| Crystal | Symmetry | Case | Theory | Isotropic ¹³C hyperfine coupling constant [MHz] | ¹³C anisotropic hyperfine parameter b (A∥ = a + 2b) [MHz] | Voronoi spin population of the atom [electrons] |
|---|---|---|---|---|---|---|
| 3C-SiC | F-43m | Ag on Si's site, 3C polytype, charge +1, spin 1, about C3v symmetry, nucleus: C with 3 Si at 1.88 Å and 1 Ag at 2.13 Å, 3.45 Å from the atom with the most spin | DD-PBE0 on HSE06 geometries | -1.14 | -2.60 | -0.013 |